Computed values

Within r2SCAN+U, VSiO(PO4)2 [#130] is found to have an E_form of -2.6 eV/atom.
Within DFT-HSE06, Ce2AuP2O [#2] is found to have a calculated band gap of 0.4 eV.
Within r2SCAN+rVV10, the (111) Cs2Si2Te2Se3 surface [#198] is found to have a surface energy γ of 0.2 J m⁻².
ZnTa2O6 [P42/mnm] (temperature: 300) was studied in DFT-HSE06, where its lattice thermal conductivity along the c axis at 300 K (BTE, HSE06) equals 3.77 W m-1 K-1.
Within r2SCAN+rVV10, Cd2AsI [#156] is found to have a calculated Kane parameter Ep for the transition across the lowest direct bandgap of 2.70 eV.
Within DFT-r2SCAN, intermetallic ScMn [#123] is found to have a B0 of 62 GPa.
hexagonal ZnSe was studied in DFT-HSE06, where its net magnetic moment μ equals 0.0 μB/atom.
Within r2SCAN+rVV10, LiGe3N4 [#61] is found to have an E_form of -0.4 eV/atom.
barium gadolinium oxide (BaGdO3) [#167] was studied in DFT-r2SCAN, where its largest local moment equals 6.64 μ_B, its magnetic polarization J equals 0.84 T, its magnitude of the spin polarization at the Fermi level equals 100 % and its energy of the lowest non-ferromagnetic order relative to the ferromagnetic state equals 64 meV per magnetic atom.
Be4O3(SeO4) [P1] was studied in DFT-r2SCAN, where its B0 equals 80 GPa.
Within DFT-r2SCAN, the (001) scheelite-type YAsO4 surface is found to have a surface energy γ of 0.9 J m⁻².
magnesium nickel oxide (MgNiO2) [#141] (temperature: 300) was studied in Boltzmann equation in r2SCAN+U, where its average phonon linewidth-to-frequency ratio at 300 K from the Boltzmann transport equation with r2SCAN+U equals 1.02 % and its coherence fraction κC/κL at 300 K (r2SCAN+U, BTE) equals 1.26 %.
CsMgZnBiSe [#20] was studied in DFT-r2SCAN, where its elastic shear modulus equals 9 GPa and its tensile modulus equals 24 GPa.
TmGa2Te3 [Immm] was studied in the free ion's multiplets, where its effective magnetic moment of the free f ion at 300 K equals 7.6 μ_B.
Within strained cells' levels (r2SCAN, without spin-orbit coupling), Cu2HgSiTe4 [#121] (temperature: 600, bands: hse06, carriers: holes, doping: 19) is found to have a deformation potential constant for holes of 2.6 eV.
Within r2SCAN+rVV10, harmonic, ScHf3Zr2CuTe2 [Amm2] (element: Te) is found to have a frequency of the lowest-lying optic mode at the Brillouin-zone centre (r²SCAN, imaginary taken as negative) of 95 1/cm, a max. phonon frequency at q = 0 (r2SCAN, without NAC) of 231 1/cm, a lowest cell-doubling phonon frequency (r2SCAN, negative if imaginary) of 56 1/cm, a r2SCAN most negative phonon frequency (0 if no imaginary modes) of 0 1/cm, an upper limit of the r2SCAN phonon spectrum of 254 1/cm and a centre of gravity of the r²SCAN vibrational density of states of 147 1/cm.
AlNOF4 [#59] was studied in the Bethe-Salpeter equation for an X-ray absorption spectrum (on r2SCAN's bands) (remark: at one of O's 2 sites), where its BSE absorption cross-section at the first O K-edge peak equals 8.85 Mb.
Within HSE06, without spin-orbit coupling, aluminum nitride (AlN) [#58] (wavelength: 193, thickness: 2000, diameter: 80, bias: 5, gap: HSE06, bands: semilocal) is found to have a calculated photodiode Eg of 5.43 eV.
Within DFT-r2SCAN, manganese hafnium sulfide (MnHf2S4) [#227] is found to have an average interband ε2 from 800 to 2500 nm of 11.3, an average 700–1350 nm optical absorption per particle volume for a small spherical nanoparticle in water of 21.0 μm² per μm³ and an average 400–700 nm optical absorption per particle volume for a small spherical nanoparticle in water of 10.8 μm² per μm³.
Within DFT-r2SCAN, Mn2HTe [#4] is found to have an E_form of -0.2 eV/atom.
Within r2SCAN+rVV10, the (100) Ag3Ge2Si3P6 surface [#217] (remark: may be polar) is found to have a surface energy γ of 1.2 J m⁻².
Within DFT-r2SCAN, the (001) face of calcium nickel silicide (CaNi2Si2) [#139] (no spin) is found to have a surface energy γ of 1.4 J m⁻².
Within an optimally tuned hybrid (PBE-based), scandium tantalum oxide (ScTaO4) [#14] is found to have a tuned percentage of short-range HF exchange of 25.6 % and a quadratic spread of the Wannier function used to tune the functional of 1.10 Å².
Within r2SCAN+rVV10, thallium cadmium zirconium selenide (Tl2CdZrSe4) [#121] is found to have an elastic shear modulus of 11.6 GPa and a tensile modulus of 31 GPa.
Tm5Pb2Ge2 [Cmce] was studied in DFT-r2SCAN, where its E_form equals -0.8 eV/atom.
Ag3Sn2Si3P6 [#217] was studied in HSEsol, where its E_form equals -0.2 eV/atom.
magnesium molybdenum oxide (MgMo2O6) [#136] was studied in DFT-r2SCAN, where its theoretical density equals 5.29 g cm⁻³, its decomposition energy ΔEd (compound minus competing phases) equals 55 meV/atom and its cohesion energy equals 5.64 eV/atom.
ordered LiMg0.5Hg0.375Zn0.125P [#6] was studied in DFT-r2SCAN, where its E_form equals -0.6 eV/atom.
KTaO3 [Pm-3m] (carriers: electrons) was studied in HSE06 without spin-orbit coupling, at 300 K, where its HSE06 electron DOS effective mass without SOC equals 1.68 m_0.
Within DFT-HSE06, La3Ge6N11 [#100] is found to have a calculated minimum direct energy gap of 4.28 eV.
bismuth titanium oxide (Bi2Ti2O7) [#4] (temperature: 300) was studied in DFT-r2SCAN, where its highest principal lattice thermal conductivity (LTC) at 300 K from an r2SCAN phonon BTE calculation equals 1.85 W m-1 K-1, its average lattice thermal conductivity κL at 300 K without isotope scattering (Boltzmann transport equation, r2SCAN) equals 1.37 W m-1 K-1, its relative weight of four-phonon processes in the scattering of heat-conducting phonons at 300 K (r2SCAN Boltzmann transport) equals 14.4 %, its Λ50 at 300 K (phonon BTE, r2SCAN) equals 9.7 nm, its κL along a at 300 K (BTE, r2SCAN) equals 1.85 W m-1 K-1 and its lattice thermal conductivity along the b axis at 300 K (BTE, r2SCAN) equals 1.16 W m-1 K-1.
Within r2SCAN+D4, SiTe2 [#166] is found to have an elastic shear modulus of 9 GPa and a tensile modulus of 25 GPa.